Calculated properties

- (010) HgMgTe3Zn surface (Cm), 8.9 Å thin film: LDA ionization potential 5.54 eV
- Al6Cu3Ni2Pt (I4mm): PBEsol formation energy from the elements -0.50 eV atom⁻¹
- (001) O3Pb2 surface (P21/c), 10.8 Å thin film: LDA electron affinity χ 5.12 eV
- AuBr2I3K2 (P-1): r2SCAN cell volume per atom 38.7 Å³/atom
- (100) AuSi2Y2 surface (P4/mbm), 13.6 Å thin film: r2SCAN theoretical E_gap 0.00 eV
- As4Ca3Cu2Ni2 (P-3m1), Hf dopant on a Ca site (Hf_Ca) (next to 6 As and 6 Cu), 1 out of 9: r2SCAN density of states within about 0.4 eV of the Fermi energy 0.407 states/eV per atom
- BaAg2BSe4 (I-42m), (100) surface, 10.2 Å film: HISS theoretical E_gap 0.00 eV
- MnAu5Cu6 (Immm): PBEsol cell volume per atom 14.0 Å³/atom
- (001) NiO4W surface (P21/c), 5.0 Å thin film: r2SCAN surface energy per unit area 1.00 J/m²
- Si4Ta3Ti3 (C2), In dopant on a Si site (In_Si) (site 3 of 3), 1 out of 12: HSE06 density of states within about 0.4 eV of the Fermi energy 0.293 states/eV per atom
- (11-20) HfN2Zn surface (R-3m), 9.9 Å thin film: LAK (remark: doubtful: it includes the strain energy of another functional's geometry) surface energy per unit area 1.27 J/m²
- (100) Mg3S2Se surface (Immm), 5.6 Å thin film: r2SCAN electron affinity χ 3.75 eV